Simulation summary

Crystal  Space group  Method  Result
K3Cd2PdF9  P-3m1  r2SCAN meta-GGA  net magnetic moment 0.00 μB per atom
TiWO4  Cmmm  HSE06 hybrid DFT  calculated least direct gap 0.54 eV
F18InSb3  P-3c1  r2SCAN meta-GGA  r2SCAN gap without the coupling 4.69 eV
Sc2NiIr  P4/mmm  r2SCAN meta-GGA  states at Fermi level with spin-orbit coupling 0.47 per eV per atom; cohesive energy with spin-orbit coupling 5.54 eV/atom
PdSiSr  P213  r2SCAN meta-GGA  formation energy -0.81 eV per atom
CoPt3  Pmm2  r2SCAN meta-GGA  states at the Fermi level 1.06 per eV per atom
Pd2Sc3Y2  C2/m  r2SCAN meta-GGA  resistivity times mean free path along worst axis 49.8 ×10⁻¹⁶ Ω m²; spin polarisation of current 5 %
Ca4SbSi  P4/mmm  r2SCAN meta-GGA  electrons per atom (filled shells, Si 3p) 4.5; band centre from the Fermi level (filled shells, Si 3p) -1.88 eV; electrons per atom (filled shells, Sb 5s) 1.8; band centre from the Fermi level (filled shells, Sb 5s) -9.86 eV; electrons per atom (filled shells, Sb 5p) 5.0; band centre from the Fermi level (filled shells, Sb 5p) -3.01 eV